Computed values

[DFT-PBE] Ta₂MoSi₆ (tantalum molybdenum silicide) in C222 (remark: doubtful: it includes the strain energy of another functional's geometry): formation energy per atom = -0.4 eV per atom
[DFT-PBE] Cs₂LiAlI₆ (cesium lithium aluminum iodide) in P4/mmm: formation energy per atom = -1.2 eV per atom
[DFT-PBEsol] SnSi₂C₃ in P3m1 (remark: doubtful: it includes the strain energy of another functional's geometry): formation energy per atom = 0.2 eV per atom
[DFT (LDA)] ZnCd₂S₂Se in P3m1: formation energy per atom = -0.7 eV per atom
[PET-MAD-S 1.6 (machine-learned potential)] ordered Al₀.₂₅Ga₀.₇₅Sb in P4̄3m: formation energy per atom = -0.2 eV per atom
[DFT-PBE] Hg₂PCl in R3m (remark: doubtful): formation energy per atom = -0.2 eV per atom
[DFT-r2SCAN] Na₂Sn₂O₅ (sodium tin oxide) in P4/mmm (remark: doubtful: it includes the strain energy of another functional's geometry): formation energy per atom = -1.7 eV per atom
[SevenNet-l3i5 (machine-learned potential)] Pb2HfRuO6 in Fm-3m: formation energy per atom = -1.8 eV per atom
[DFT-PBE] ordered Bi₂Se₀.₅S₂.₅, two-dimensional crystal: formation energy per atom = -0.3 eV per atom
[SevenNet-0 (machine-learned potential)] CrCoAs (chromium cobalt arsenide) in P6̄2m (remark: not the ground state): formation energy per atom = -0.2 eV per atom
[vdW-DF-C09] ordered ZnSe₀.₅Te₀.₅ in P3m1: formation energy per atom = -0.4 eV per atom
[DFT-PBE] Ta-W-Co-Ni compound TaW₂Co₈Ni in Pmm2: formation energy per atom = -0.1 eV per atom
[rVV10] KZn2Ga in F-43m: formation energy per atom = 0.2 eV per atom
[PBE+D3(BJ)] Hf₂Pt₃Se₁₀ (hafnium platinum selenide) in P3̄m1: formation energy per atom = -0.8 eV per atom
[DFT-PBEsol] K₂PbSnCl₆ (potassium lead tin chloride) in P4/mmm: formation energy per atom = -1.4 eV per atom
[r2SCAN+rVV10] ScPb₂TaO₆ (scandium lead tantalum oxide) in Pmm2 (remark: doubtful: it includes the strain energy of another functional's geometry): formation energy per atom = -2.7 eV per atom
[SevenNet-0 (machine-learned potential)] SnSi3CGe3 in Cm: formation energy per atom = 0.2 eV per atom
[DFT-PBE] Ba₂Si₃ (barium silicide) in Imm2: formation energy per atom = -0.3 eV per atom
[r2SCAN+D4] BiSe in P63mc (remark: doubtful: it includes the strain energy of another functional's geometry): formation energy per atom = 0.0 eV per atom [measured: BiSe (P-3m1): formation enthalpy = -48.1 kJ/mol (298.15 K, direct synthesis calorimetry)]
[rev-vdW-DF2] ordered GeS₀.₂₅Se₀.₂₅Te₀.₅ in Pm: formation energy per atom = -0.2 eV per atom
[DFT-PBEsol] TaPt₂Si₃ (tantalum platinum silicide) in Pmc2₁ (remark: doubtful: it includes the strain energy of another functional's geometry): formation energy per atom = -0.7 eV per atom
[DFT (LDA)] HfNb₂O₆ (hafnium niobium oxide) in I4/mmm: formation energy per atom = -3.2 eV per atom
[DFT-PBE] RuNiGe4 in R-3m: formation energy per atom = -0.1 eV per atom
[MACE-MPA-0 (machine-learned potential)] aluminium oxide (Al₂O₃) in R3̄: formation energy per atom = -3.1 eV per atom [measured: Al2O3 (rhombohedral, R-3c): formation enthalpy = -1675.7 kJ/mol, or -3.4735 eV/atom (298 K)]